Simulation summary

Calculations on N_O near the a-HfO₂/a-In₂O₃ interface (at a depth of 0.6 Å in amorphous In₂O₃ from interface 1) with hybrid DFT (HSE06) (remark: one site in one model; one charge is only metastable; the glass itself may hold the carrier; includes a wider rearrangement of the stack; this method missed its lab check) yield a (+4/+3) charge transition level above the VBM of amorphous In₂O₃ of 2.36 eV, a (+2/+1) charge transition level above the VBM of amorphous In₂O₃ of 2.49 eV, a (+2/-1) charge transition level above the VBM of amorphous In₂O₃ of 2.26 eV and a (+1/0) charge transition level above the VBM of amorphous In₂O₃ of 2.08 eV.